When trigonal LaScNi$_{2}$As$_{2}$ (P$\bar{3}$m1, trigonal) is calculated with r2SCAN meta-GGA, the ω$_{p}$ is 2.60 eV, the √⟨v_F²⟩ is 4.14 ×10⁵ m/s, the ρλ is 32.2 ×10⁻¹⁶ Ω m², the lowest free-carrier plasma energy is 2.55 eV, the maximum plasma energy ħω_p is 2.70 eV and the ρλ along the most favorable axis is 27.6 ×10⁻¹⁶ Ω m².